{"formula": "La3Pd3Ge", "case": "slab cut parallel to the (010) plane, about 9 Å thick (on the ordered crystal's own axes), with Lu for the outermost La", "xc": "r2SCAN", "work function [eV]": 3.5}
{"formula": "orthorhombic Ta5W", "sg": "Cmmm, orthorhombic", "case": "(0 1 0) face, 6.9 Å film", "xc": "HSE06", "work function [eV]": 4.9}
{"formula": "rhombohedral Ag2Cu7", "sg": "R-3, rhombohedral", "case": "(11-20) face, 9.1 Å film", "xc": "HSE06", "remark": "doubtful: the k-mesh, or the interpolation on it, may be too coarse", "work function [eV]": 4.3}
{"formula": "TaW6", "case": "slab cut parallel to the (10-10) plane, about 10 Å thick ({541} on the underlying cubic axes), with Mo for the outermost W", "xc": "PBEsol", "work function [eV]": 4.5}
{"formula": "tetragonal ScFe4As2", "sg": "P4_2/mnm, tetragonal", "case": "(1 0 0) face, 10.4 Å film", "xc": "HISS", "remark": "doubtful", "work function [eV]": 4.8}
{"formula": "TiTa2Nb2", "sg": "C2/m", "case": "(110) surface, 8.7 Å film", "xc": "HISS", "work function [eV]": 3.9}
{"formula": "hexagonal Ti2PBi", "sg": "P6_3/mmc, hexagonal", "case": "(11-20) face, 9.1 Å film", "xc": "vdW-DF2", "work function [eV]": 4.2}
{"formula": "trigonal Hf2ZrC2N", "sg": "P3m1, trigonal", "case": "(11-20) face, 8.1 Å film", "xc": "r2SCAN", "work function [eV]": 3.2}
{"formula": "tetragonal Mg2ZrTi", "sg": "P4mm, tetragonal", "case": "(1 1 0) face, 4.2 Å film", "xc": "r2SCAN", "work function [eV]": 3.4}
{"formula": "MoCr", "case": "slab cut parallel to the (010) plane, about 11 Å thick ({110} on the underlying cubic axes), with V for the outermost Cr", "xc": "SOGGA", "work function [eV]": 4.7}
{"formula": "LaIrGe", "sg": "P213", "case": "(001) surface, 6.5 Å film", "xc": "HSE06", "work function [eV]": 3.5}
{"formula": "rhombohedral BaMgAuZn", "sg": "R3m, rhombohedral", "case": "(11-20) face, 9.4 Å film", "xc": "LDA", "work function [eV]": 3.3}
{"formula": "SrO4Cl2", "case": "neutral Sr vacancy (V_Sr) in a sheet, 28-atom cell", "xc": "LDA", "work function [eV]": 4.9}
{"formula": "trigonal Ca2Cu4SiGe", "sg": "P-3m1, trigonal", "case": "(10-10) face, 3.5 Å film", "xc": "PBEsol+D3", "remark": "doubtful", "work function [eV]": 3.5}
{"formula": "CaCoSb2", "case": "slab cut parallel to the (101) plane, about 8 Å thick (on the ordered crystal's own axes), with P for the outermost Sb", "xc": "PBEsol", "work function [eV]": 4.2}
{"formula": "tetragonal GdPdSb2", "sg": "P4/nmm, tetragonal", "case": "(1 0 0) face, 8.8 Å film", "xc": "r2SCAN", "work function [eV]": 4.0}
{"formula": "PtAg3", "case": "(010) film, about 8 Å thick ({110} on the underlying cubic axes)", "xc": "HISS", "work function [eV]": 4.4}
{"formula": "orthorhombic WInO4", "sg": "Cmmm, orthorhombic", "case": "(0 1 0) face, 7.0 Å film", "xc": "HSEsol", "work function [eV]": 4.6}
{"formula": "cubic Li2CaGe", "sg": "Fm-3m, cubic", "case": "(1 1 0) face, 6.9 Å film", "xc": "LDA", "work function [eV]": 3.6}
{"formula": "trigonal La2Pt3PdSn2", "sg": "P3m1, trigonal", "case": "(11-20) face, 9.2 Å film", "xc": "PBEsol", "work function [eV]": 3.7}
{"formula": "Sn4S5", "sg": "I4/m", "case": "(001) surface, 5.5 Å film", "xc": "PBEsol", "work function [eV]": 4.6}
{"formula": "hexagonal YScPt", "sg": "P-62m, hexagonal", "case": "(10-10) face, 12.2 Å film", "xc": "r2SCAN", "work function [eV]": 2.9}
{"formula": "monoclinic Pd8Zn2Sb", "sg": "C2/m, monoclinic", "case": "(1 1 0) face, 7.7 Å film", "xc": "vdW-DF-cx", "work function [eV]": 4.5}
{"formula": "Hf6Sb2As", "sg": "P-62m", "case": "(10-10) surface, 19.4 Å film", "xc": "v2-sregTM", "work function [eV]": 4.1}